First-principles data

| compound | space group | functional | remark | result |
|---|---|---|---|---|
| Ba2 F2 O1 Se2 Zn2 | I4/mmm, tetragonal | SevenNet-l3i5 (machine-learned potential) | - | arithmetic mean of the Voigt and Reuss shear moduli 21.33 GPa; Young's modulus (Voigt–Reuss–Hill average) 57.76 GPa; C11 104.9 GPa; C12 78.38 GPa; C13 45.97 GPa; C33 72.13 GPa |
| SrCaAgP | F-43m | PET-OMAD-S (machine-learned potential) | - | arithmetic mean of the Voigt and Reuss shear moduli 26.29 GPa; Young's modulus (Voigt–Reuss–Hill average) 66.31 GPa; C11 97.34 GPa; C12 20.71 GPa; C44 20.35 GPa; Voigt-Reuss-Hill Poisson ratio ν_VRH 0.261 |
| In1 S4 Sb1 | P2/m, monoclinic | MACE-MPA-0+D3(BJ) (machine-learned potential) | doubtful: it relaxed to a cell whose proportions differ from the given one's by over 8% | arithmetic mean of the Voigt and Reuss shear moduli 21.43 GPa; Young's modulus (Voigt–Reuss–Hill average) 55.21 GPa; Voigt-Reuss-Hill Poisson ratio ν_VRH 0.288 |
| antiperovskite Ba3SnO | - | DFT (PBEsol) | - | arithmetic mean of the Voigt and Reuss shear moduli 27.64 GPa; Young's modulus (Voigt–Reuss–Hill average) 67.88 GPa; C11 77.29 GPa; C12 23.79 GPa; C44 28.24 GPa; Voigt-Reuss-Hill Poisson ratio ν_VRH 0.228 |
| Lu2 Mg1 O6 Rh1 | R-3, rhombohedral | SevenNet-l3i5 (machine-learned potential) | - | arithmetic mean of the Voigt and Reuss shear moduli 53.83 GPa; Young's modulus (Voigt–Reuss–Hill average) 139.9 GPa; C11 235.2 GPa; C12 112.5 GPa; C13 63.03 GPa; C33 146.3 GPa |
| Sb2 Te5 | C2/m, monoclinic | MACE-MPA-0+D3(BJ) (machine-learned potential) | doubtful: it relaxed to a cell whose proportions differ from the given one's by over 8% | arithmetic mean of the Voigt and Reuss shear moduli 9.41 GPa; Young's modulus (Voigt–Reuss–Hill average) 24.83 GPa; Voigt-Reuss-Hill Poisson ratio ν_VRH 0.319 |
| Pb2 Se3 Te1 Zn2 | Cm, monoclinic | PET-OMAD-S (machine-learned potential) | - | arithmetic mean of the Voigt and Reuss shear moduli 13.81 GPa; Young's modulus (Voigt–Reuss–Hill average) 36.94 GPa; Voigt-Reuss-Hill Poisson ratio ν_VRH 0.337; longitudinal wave velocity of the polycrystalline aggregate 2.892 km/s; aggregate shear-wave velocity V_S 1.433 km/s; elastic Debye temperature θ_D 157.6 K |
| Br6 Ca1 Th1 | C2/m, monoclinic | PET-MAD-S 1.6+D3(BJ) (machine-learned potential) | - | arithmetic mean of the Voigt and Reuss shear moduli 9.34 GPa; Young's modulus (Voigt–Reuss–Hill average) 23.39 GPa; maximum zone-centre vibrational frequency of the computational cell 221.1 1/cm; Voigt-Reuss-Hill Poisson ratio ν_VRH 0.252 |
| Ge4 Se1 Te3 | Cmmm, orthorhombic | PET-MAD-S 1.6 (machine-learned potential) | - | arithmetic mean of the Voigt and Reuss shear moduli 37.56 GPa; Young's modulus (Voigt–Reuss–Hill average) 90.77 GPa; Voigt-Reuss-Hill Poisson ratio ν_VRH 0.208; longitudinal wave velocity of the polycrystalline aggregate 4.089 km/s; aggregate shear-wave velocity V_S 2.482 km/s; elastic Debye temperature θ_D 277.0 K |
| Mg1 Se4 Zn3 | P-43m, cubic | MACE-MPA-0+D3(BJ) (machine-learned potential) | - | arithmetic mean of the Voigt and Reuss shear moduli 23.22 GPa; Young's modulus (Voigt–Reuss–Hill average) 61.74 GPa; C11 78.39 GPa; C12 51.33 GPa; C44 33.34 GPa; Voigt-Reuss-Hill Poisson ratio ν_VRH 0.330 |
| Zr4Hf3TiGe4 | I-42m | PET-MAD-S 1.6 (machine-learned potential) | - | arithmetic mean of the Voigt and Reuss shear moduli 36.59 GPa; Young's modulus (Voigt–Reuss–Hill average) 98.67 GPa; C11 190.2 GPa; C12 44.03 GPa; C13 72.89 GPa; C33 227.0 GPa |
| PtAl7 | P2/m | MACE-MPA-0 (machine-learned potential) | - | arithmetic mean of the Voigt and Reuss shear moduli 26.90 GPa; Young's modulus (Voigt–Reuss–Hill average) 73.91 GPa; Voigt-Reuss-Hill Poisson ratio ν_VRH 0.373; longitudinal wave velocity of the polycrystalline aggregate 5.139 km/s; aggregate shear-wave velocity V_S 2.309 km/s; elastic Debye temperature θ_D 309.1 K |
| Ba1 Ir2 Sb2 | I4/mmm, tetragonal | PET-OMat-S (machine-learned potential) | - | arithmetic mean of the Voigt and Reuss shear moduli 22.49 GPa; Young's modulus (Voigt–Reuss–Hill average) 59.84 GPa; C11 113.9 GPa; C12 64.98 GPa; C13 51.64 GPa; C33 49.61 GPa |
| Ni5 Ta1 | F-43m, cubic | EAM (force field) | - | arithmetic mean of the Voigt and Reuss shear moduli 63.66 GPa; Young's modulus (Voigt–Reuss–Hill average) 168.3 GPa; C11 226.8 GPa; C12 122.8 GPa; C44 72.89 GPa; Voigt-Reuss-Hill Poisson ratio ν_VRH 0.322 |
| Mo1 P4 Ta1 V2 | Pmm2, orthorhombic | PET-OMat-S (machine-learned potential) | - | arithmetic mean of the Voigt and Reuss shear moduli 118.8 GPa; Young's modulus (Voigt–Reuss–Hill average) 292.6 GPa; Voigt-Reuss-Hill Poisson ratio ν_VRH 0.231; longitudinal wave velocity of the polycrystalline aggregate 6.820 km/s; aggregate shear-wave velocity V_S 4.034 km/s; elastic Debye temperature θ_D 548.3 K |
| Ag1 As2 Ga3 Te2 | P-4m2, tetragonal | DFT (PBEsol) | - | arithmetic mean of the Voigt and Reuss shear moduli 23.31 GPa; Young's modulus (Voigt–Reuss–Hill average) 61.58 GPa; C11 90.73 GPa; C12 33.47 GPa; C13 45.74 GPa; C33 85.41 GPa |
| Al1 B1 Ga2 Sb4 | P-42m, tetragonal | DFT (PBEsol) | - | arithmetic mean of the Voigt and Reuss shear moduli 35.85 GPa; Young's modulus (Voigt–Reuss–Hill average) 89.99 GPa; C11 98.12 GPa; C12 44.05 GPa; C13 43.69 GPa; C33 92.13 GPa |
| Ge2 Ir1 Ni2 Pd1 | P4mm, tetragonal | MACE-MPA-0 (machine-learned potential) | - | arithmetic mean of the Voigt and Reuss shear moduli 35.98 GPa; Young's modulus (Voigt–Reuss–Hill average) 101.3 GPa; C11 209.1 GPa; C12 184.0 GPa; C13 141.1 GPa; C33 303.5 GPa |
| Ga1 Hg2 Na1 S4 | I-42m, tetragonal | PET-OMat-S (machine-learned potential) | - | arithmetic mean of the Voigt and Reuss shear moduli 12.82 GPa; Young's modulus (Voigt–Reuss–Hill average) 35.03 GPa; C11 61.65 GPa; C12 38.37 GPa; C13 39.53 GPa; C33 44.16 GPa |
| Al2 O6 Sn1 Zn1 | R3, rhombohedral | rigid-ion Morse (force field) | - | arithmetic mean of the Voigt and Reuss shear moduli 97.29 GPa; Young's modulus (Voigt–Reuss–Hill average) 252.1 GPa; C11 383.4 GPa; C12 157.8 GPa; C13 112.3 GPa; C33 330.2 GPa |
| C4 Cu1 N3 | Ima2, orthorhombic | rVV10 | - | arithmetic mean of the Voigt and Reuss shear moduli 9.03 GPa; Young's modulus (Voigt–Reuss–Hill average) 25.06 GPa; Voigt-Reuss-Hill Poisson ratio ν_VRH 0.388 |
| Cd1 K1 P1 | P-6m2, hexagonal | PET-OMat-S (machine-learned potential) | - | arithmetic mean of the Voigt and Reuss shear moduli 17.31 GPa; Young's modulus (Voigt–Reuss–Hill average) 43.19 GPa; C11 84.96 GPa; C12 31.05 GPa; C13 5.33 GPa; C33 36.44 GPa |
| Ba5 Se4 Sr1 Te2 | C2/m, monoclinic | SevenNet-l3i5 (machine-learned potential) | - | arithmetic mean of the Voigt and Reuss shear moduli 14.60 GPa; Young's modulus (Voigt–Reuss–Hill average) 38.06 GPa; Voigt-Reuss-Hill Poisson ratio ν_VRH 0.304; longitudinal wave velocity of the polycrystalline aggregate 3.268 km/s; aggregate shear-wave velocity V_S 1.735 km/s; elastic Debye temperature θ_D 171.1 K |
| CsRb4I2Cl3 | Immm | PET-OMAD-S (machine-learned potential) | - | arithmetic mean of the Voigt and Reuss shear moduli 6.00 GPa; Young's modulus (Voigt–Reuss–Hill average) 15.44 GPa; maximum zone-centre vibrational frequency of the computational cell 133.0 1/cm; CsRb4I5–CsRb4Cl5 mixing energy (Immm endmembers as reference) 26.05 meV atom⁻¹; Voigt-Reuss-Hill Poisson ratio ν_VRH 0.286; longitudinal wave velocity of the polycrystalline aggregate 2.451 km/s |
| Hg4S3Te | Amm2 | Stillinger-Weber (force field) | - | arithmetic mean of the Voigt and Reuss shear moduli 20.26 GPa; Young's modulus (Voigt–Reuss–Hill average) 54.67 GPa; Voigt-Reuss-Hill Poisson ratio ν_VRH 0.349; longitudinal wave velocity of the polycrystalline aggregate 3.327 km/s; aggregate shear-wave velocity V_S 1.602 km/s; elastic Debye temperature θ_D 178.8 K |
| Ga1 Hg1 Se2 | R-3m, rhombohedral | PET-OMAD-S (machine-learned potential) | - | arithmetic mean of the Voigt and Reuss shear moduli 23.06 GPa; Young's modulus (Voigt–Reuss–Hill average) 61.97 GPa; C11 99.68 GPa; C12 49.25 GPa; C13 49.79 GPa; C33 98.62 GPa |
| Cs2 I4 Mg1 | I4/mmm, tetragonal | DFT (PBEsol) | - | arithmetic mean of the Voigt and Reuss shear moduli 4.90 GPa; Young's modulus (Voigt–Reuss–Hill average) 13.10 GPa; C11 26.49 GPa; C12 5.58 GPa; C13 7.62 GPa; C33 26.15 GPa |
| LiCoBr4 | I-4 | PET-OMat-S (machine-learned potential) | - | arithmetic mean of the Voigt and Reuss shear moduli 2.46 GPa; Young's modulus (Voigt–Reuss–Hill average) 6.03 GPa; maximum zone-centre vibrational frequency of the computational cell 290.0 1/cm; Voigt-Reuss-Hill Poisson ratio ν_VRH 0.223; longitudinal wave velocity of the polycrystalline aggregate 1.482 km/s; aggregate shear-wave velocity V_S 0.885 km/s |
| Bi1 Cs1 S1 Te1 | R3m, rhombohedral | DFT (PBEsol) | - | arithmetic mean of the Voigt and Reuss shear moduli 17.31 GPa; Young's modulus (Voigt–Reuss–Hill average) 44.14 GPa; C11 56.09 GPa; C12 17.26 GPa; C13 22.42 GPa |
| Ba5 Ga1 | P4/mmm, tetragonal | MACE-MPA-0 (machine-learned potential) | - | arithmetic mean of the Voigt and Reuss shear moduli 7.55 GPa; Young's modulus (Voigt–Reuss–Hill average) 19.02 GPa; C11 29.38 GPa; C12 5.31 GPa; C13 8.85 GPa; C33 16.47 GPa |
| N4 Sc2 Sn1 Zn1 | I-4, tetragonal | MACE-MPA-0+D3(BJ) (machine-learned potential) | - | arithmetic mean of the Voigt and Reuss shear moduli 37.67 GPa; Young's modulus (Voigt–Reuss–Hill average) 102.9 GPa; C11 149.6 GPa; C12 107.8 GPa; C13 115.7 GPa; C33 188.0 GPa |
| Ag2 In1 Sn1 | Amm2, orthorhombic | SevenNet-l3i5 (machine-learned potential) | - | arithmetic mean of the Voigt and Reuss shear moduli 8.15 GPa; Young's modulus (Voigt–Reuss–Hill average) 23.36 GPa; Voigt-Reuss-Hill Poisson ratio ν_VRH 0.433; longitudinal wave velocity of the polycrystalline aggregate 2.871 km/s; aggregate shear-wave velocity V_S 0.989 km/s; elastic Debye temperature θ_D 118.8 K |